Computed values

Task: estimate the rev-vdW-DF2 result for a sheet of HfTi2Te6 in P-31m (2 layers).
Answer: theoretical band gap 0.00 eV

Task: estimate the HSE06+D3(BJ) result for a 2D form of Bi2PoSe2 in R3m (1 ML).
Answer: theoretical band gap 1.22 eV

Q: What does vdW-DF give for SnO in Pmn21?
A: The theoretical band gap is 1.88 eV.
When SnO (P4/nmm) is measured, the band gap is 0.7 eV.

Q: What does HSE06 give for PtPd3 in P-6m2?
A: The theoretical band gap is 0.00 eV.